- LiPd2Cu9 (No. 164): WC density of electronic states g(E) within roughly 0.4 eV on either side of the Fermi level 0.320 states/eV per atom
- Cd2HgZnS4 (Cm): HSE06 hybrid DFT computed direct band gap 1.727 eV
- SrCaAg2Ni2Si4 (No. 21): MACE-MPA-0 (machine-learned potential) shear modulus (VRH average) 43.01 GPa, VRH Young's modulus 110.4 GPa, ν_VRH 0.283, isotropic aggregate VP 5.184 km/s, polycrystalline transverse sound velocity 2.851 km/s, elastic Debye temperature θD 361.1 K
- Ga4AlP3As2 (R3m): r2SCAN meta-GGA (remark: doubtful) effective mass of electrons 0.14 mₑ